Calculated properties

Formula, Space group, Method, Result
HfRu8Si7, R-3m, r²SCAN, calculated density 9.52 g/cc; energy relative to competing phases 28 meV/atom; cohesive energy per atom 6.27 eV/atom; electronic DOS g(EF) 0.17 per eV per atom
hexagonal CsYSe2, P63/mmc, r²SCAN, calculated density 4.85 g/cc; energy relative to competing phases -80 meV/atom; cohesive energy per atom 4.50 eV/atom
HfZr2WC4, P63mc, r²SCAN, calculated density 10.20 g/cc; energy relative to competing phases 26 meV/atom; cohesive energy per atom 7.81 eV/atom; electronic DOS g(EF) 0.06 per eV per atom
monoclinic TiGe3O8, C2/m, r²SCAN, calculated density 5.68 g/cc; energy relative to competing phases 27 meV/atom; cohesive energy per atom 5.42 eV/atom
tetragonal SrNiPd4Zn4, P4/m, r²SCAN, calculated density 8.92 g/cc; energy relative to competing phases 197 meV/atom; cohesive energy per atom 3.25 eV/atom; electronic DOS g(EF) 0.29 per eV per atom
monoclinic SrH2Te2O8, C2/c, r²SCAN, calculated density 4.45 g/cc; energy relative to competing phases 52 meV/atom; cohesive energy per atom 3.99 eV/atom
rhombohedral Tb4O4(O2)Cl2, R-3m, HSE, calculated density 6.31 g/cc; energy relative to competing phases 63 meV/atom
monoclinic GdHg11PSe4S7, Pc, r2SCAN+rVV10, calculated density 7.66 g/cc; energy relative to competing phases 123 meV/atom; cohesive energy per atom 2.34 eV/atom
trigonal Sc5PbB8Bi, P3m1, r2SCAN+rVV10, calculated density 6.04 g/cc; energy relative to competing phases 100 meV/atom; cohesive energy per atom 5.89 eV/atom; electronic DOS g(EF) 0.42 per eV per atom
Cr2TiO8, P-3m1, r2SCAN+U+rVV10, calculated density 3.18 g/cc; energy relative to competing phases 55 meV/atom
cubic Ca6Mg16Zn7, Fm-3m, r²SCAN, calculated density 2.74 g/cc; energy relative to competing phases -1 meV/atom; cohesive energy per atom 1.89 eV/atom; electronic DOS g(EF) 0.51 per eV per atom
triclinic Be2V2O7, P-1, r2SCAN+rVV10, calculated density 3.50 g/cc; energy relative to competing phases 79 meV/atom; cohesive energy per atom 6.03 eV/atom